Crystal, Space group, System, Method, Remark, Result
Au₂RbCsO₄, Amm2, P = 3 GPa, SevenNet-0 (machine-learned potential), -, lowest optical phonon at the zone centre (negative if imaginary) 60.52 cm⁻¹
FeC4O4, Ibam, -, r2SCAN+rVV10, without LO-TO splitting, top optical phonon 2174 cm-1